DFT results

trigonal Mg2SrCO(11-20) surface (space group P3m1), 7.5-Å-thick slab; vdW-DF-cx (remark: doubtful: it includes the strain energy of another functional's geometry); E_surf 1.17 J m-2
monoclinic Sn2Ni3Cu2(001) surface (space group C2/m), 4.8-Å-thick slab; MACE-MPA-0 (machine-learned potential); E_surf 1.01 J m-2
FeCoNi2B2 (space group Fmm2), (110) surface, 5.4 Å film; DFT (PBEsol); E_surf 2.90 J m-2
trigonal platinum ditelluride(10-10) surface (space group P-3m1), 7.0-Å-thick slab; DFT-LDA (remark: doubtful: it includes the strain energy of another functional's geometry); E_surf 0.64 J m-2
B2 ScRu (space group Pm-3m), (110) surface, 6.7 Å film; PET-OMAD-S (machine-learned potential); E_surf 2.07 J m-2
InBi (space group P4/nmm), (100) surface, 5.0 Å film; PW91 (remark: doubtful: it includes the strain energy of another functional's geometry); E_surf 0.27 J m-2
W2MoN3 (space group P-6m2), (11-20) surface, 7.1 Å film; DFT (PBE) (remark: doubtful: it includes the strain energy of another functional's geometry); E_surf 1.94 J m-2
hexagonal Cu5W(10-10) surface (space group P6322), 7.7-Å-thick slab; SCAN (remark: doubtful: it includes the strain energy of another functional's geometry); E_surf 2.27 J m-2